{"formula": "FeNiB", "sg": "Ima2", "case": "+1.2% [010] uniaxial strain", "xc": "PBEsol", "magnetic moment per atom [μB/atom]": 0.69}
{"formula": "Cd2FeClBr5", "sg": "P3m1", "xc": "rev-vdW-DF2+U", "magnetic moment per atom [μB/atom]": 0.44}
{"formula": "NiBr2", "sg": "P-3m1", "xc": "rev-vdW-DF2", "magnetic moment per atom [μB/atom]": 0.67}
{"formula": "La2CoSnO6", "sg": "Fm-3m", "xc": "PBEsol", "magnetic moment per atom [μB/atom]": 0.29}
{"formula": "Co2ZrWO8", "sg": "Amm2", "xc": "PBEsol", "remark": "not the ground state", "magnetic moment per atom [μB/atom]": 0.66}
{"formula": "Sr2RuNbO6", "sg": "I4/m", "case": "(001) biaxial strain, ε = -1.5%", "xc": "PBEsol+D3(BJ)-ATM", "magnetic moment per atom [μB/atom]": 0.10}
{"formula": "MnS2", "sg": "Pnnm", "xc": "HSE06", "magnetic moment per atom [μB/atom]": 0.00}
{"formula": "Mg2MnP2O8", "sg": "P21/c", "xc": "r2SCAN", "magnetic moment per atom [μB/atom]": 0.00}
{"formula": "AuMn", "sg": "Pm-3m", "xc": "SCAN", "remark": "not the ground state", "magnetic moment per atom [μB/atom]": 2.13}
{"formula": "MoCoZn2", "sg": "P4/mmm", "case": "+4.5% shear strain between [001] and [110]", "xc": "RPBE", "magnetic moment per atom [μB/atom]": 0.42}
{"formula": "Co2PdNi2", "sg": "R-3m", "case": "at 5 GPa", "xc": "PBE", "magnetic moment per atom [μB/atom]": 1.00}
{"formula": "Co3Ni5B4", "sg": "Amm2", "case": "(001) biaxial strain, ε = -2%", "xc": "PBEsol", "magnetic moment per atom [μB/atom]": 0.14}